* MgCuO2 (No. 67), +3% [010] uniaxial strain: hybrid DFT (HSE06) volume per atom 9.6 Å^3/atom
* Zr2NiIn (No. 123): optB86b-vdW mean carrier speed at the Fermi energy 2.920 10⁵ m/s
* Ti5TaN6 (P-3m1): AM05 (remark: doubtful: it includes the strain energy of another functional's geometry) ΔHf -1.93 eV per atom
* Al3BN4 (No. 215), at 1.5 gigapascals: HSE06+BSE refractive index at 589 nm including excitonic effects 2.218
* Mg2In2S2Se3 (P-3m1): DFT-LDA (remark: without LO-TO splitting) maximum zone-center phonon frequency (no LO-TO splitting) 390 cm⁻¹
* Ta2Mo3 (No. 166), same cell size and shape as V2Mo3: DFT (PBEsol) DOS within ~0.2 eV of EF 0.492 states/eV per atom
* BeZn2SeTeS (No. 8): hybrid DFT (HSE06) maximum zone-centre vibrational frequency of the computational cell 537.3 cm⁻¹, ΔH_mix relative to BeZn2SeTe2 (P3m1) and BeZn2SeS2 (P3m1) 18.61 meV per atom
* ZrHfZn4 (No. 216), same cell size and shape as ZrTiZn4: WC DOS within ~0.2 eV of EF 1.181 states/eV per atom